Computed values

Task: estimate the rVV10 result for GaLa<sub>2</sub>SbTe<sub>6</sub> (space group Cm).
Answer: lowest optical phonon frequency at Γ (imaginary shown as negative) 15.61 cm⁻¹

Task: estimate the r2SCAN result for Ga<sub>2</sub>InP<sub>2</sub>Sb (space group Imm2) (uniaxial strain ∥ [010]: -2.25%, transverse dimensions constant).
Answer: elastic strain energy 5.247 meV per atom and uniaxial stress (tension positive) -3.089 GPa

Q: What does PBEsol give for GaCa<sub>3</sub>O (space group Pm-3m)?
A: The bulk modulus B<sub>0</sub> is 55 GPa.

Q: What does r²SCAN+D3(BJ) give for Sn<sub>3</sub>SeS<sub>5</sub> (space group P3m1) ((0001) biaxial strain, ε = +1.5%)?
A: The lowest optical phonon frequency at Γ (imaginary shown as negative) is 22.02 cm⁻¹.

Task: estimate the vdW-DF3-opt2 result for InGa3As4 (space group Pmm2) (+0.5% biaxial strain in the (010) plane).
Answer: elastic strain energy 0.479 meV per atom and half-trace of the in-plane stress tensor (compression negative) 0.610 GPa

Q: What does PBEsol give for TlAg<sub>2</sub>PBr<sub>6</sub> (space group R-3)?
A: The elastic stiffness constant C<sub>13</sub> is 6.06 GPa, the elastic stiffness constant C<sub>33</sub> is 15.76 GPa, the elastic stiffness constant C<sub>44</sub> is 6.63 GPa, the Poisson's ratio (Hill) is 0.267, the polycrystalline longitudinal sound velocity is 2.101 km s⁻¹ and the S-wave velocity of the polycrystalline material is 1.185 km s⁻¹.

Q: What does HSE06 give for HfSi<sub>2</sub>GeSe<sub>8</sub> (space group Cmm2)?
A: The electronic density of states near the Fermi level (within about 0.4 eV) is 0.235 states/eV per atom.

Task: estimate the LC-ωPBE result for Ca<sub>2</sub>Ge (dicalcium germanide) (space group Fm-3m) ((001) biaxial strain, ε = -1.5%).
Answer: computed band gap E<sub>g</sub> 4.73 eV

Q: What does SevenNet-l3i5 (machine-learned potential) give for dolomite-type MgSrC<sub>2</sub>O<sub>6</sub> ((0001) biaxial strain, ε = -1%)?
A: The atomic volume is 11.8 A^3/atom.

Q: What does optB88-vdW give for Rh<sub>3</sub>V (space group R-3m)?
A: The electronic density of states near the Fermi level (within about 0.4 eV) is 0.795 states/eV per atom.

Task: estimate the PET-OMat-S (machine-learned potential) result for ordered Cs<sub>1.5</sub>Rb<sub>0.5</sub>S (space group P-4m2) (P = 0.5 GPa) (remark: without LO-TO splitting).
Answer: highest phonon wavenumber at q = 0 (without LO–TO splitting) 169 cm⁻¹

Task: estimate the r2SCAN result for AlB<sub>4</sub>N<sub>3</sub>P<sub>2</sub> (space group Cm).
Answer: bulk modulus B<sub>0</sub> 183 GPa

Task: estimate the PBEsol result for InTaF<sub>6</sub> (space group Fm-3m).
Answer: bulk modulus B<sub>0</sub> 16 GPa

Task: estimate the r2SCAN result for Al7P3As3Sb (space group R3m).
Answer: density 3.283 g/cm^3, average nearest-neighbor distance ⟨d<sub>NN</sub>⟩ 2.422 angstrom, lattice parameter a 4.001 angstrom, lattice parameter c 68.77 angstrom and mean bond length between the Al site and its 4 nearest neighbours 2.454 angstrom

Task: estimate the r2SCAN result for Nb<sub>2</sub>V<sub>2</sub>CN<sub>3</sub> (space group Pmm2).
Answer: density 7.181 g/cm^3, average nearest-neighbor distance ⟨d<sub>NN</sub>⟩ 2.143 angstrom, lattice parameter a 2.770 angstrom, unit-cell edge length b 2.883 angstrom, lattice parameter c 9.894 angstrom and mean bond length between the V site and its 6 nearest neighbours 2.135 angstrom

Q: What does CAM-B3LYP give for Hf2ZrTiS8 (space group Pm) (remark: doubtful: it includes the strain energy of another functional's geometry)?
A: The formation energy referenced to the P2/m phases of HfZrS<sub>4</sub> and HfTiS<sub>4</sub> is 7.422 meV per atom.